First-principles data

Calculations on (1-ethyl-1,4-cyclohexadiene)(ethylbenzene)ruthenium adsorbed on AlN(0001), with NH2 on three in four of the top Al atoms and NH3 on the rest (1.00 nm² cell) with transition-state theory on HSE06-D3(BJ)//r²SCAN+rVV10 (remark: not checked against measurements; crowded by its periodic images; the polar slab has an unscreened field) yield an Arrhenius E_a for molecular desorption at 250 °C of 0.86 eV, a log10 k_des (k_des in s⁻¹) for desorption of the intact molecule at 150 °C of 8.0, a log10 k_des (k_des in s⁻¹) for desorption of the intact molecule at 250 °C of 10.0, a log10 k_des (k_des in s⁻¹) for desorption of the intact molecule at 350 °C of 11.3 and a log10 k_des (k_des in s⁻¹) for desorption of the intact molecule at 450 °C of 12.2.
Calculations on an O atom (in CH2O; bonded to C, and to Al of the surface) of reacted HCHO (turned into CH3O2 (with OH from the slab, on Al)) on OH-terminated amorphous Al2O3 (7.2 OH nm⁻²) (adsorbed at a surface density of 0.90 × 10¹⁴ per cm²) with HSE06 ΔSCF on r²SCAN+rVV10 geometries (remark: not checked against measurements; one small patch, and a learned potential made the glass; the surface is metastable, as it has a lower form; other products may be lower) yield an O 1s XPS chemical shift referenced to the O atom bonded to C in the free HCHO molecule of -3.11 eV.